Calculated properties

Calculations on CuZnAsBr (space group R3m) with PBE+D3(BJ) yield a lattice parameter a of 3.856 Å, a lattice parameter c of 20.98 Å, a D_calc of 5.233 g/cc, an average nearest-neighbor distance of 2.418 Å and an average interlayer spacing of 6.993 Å.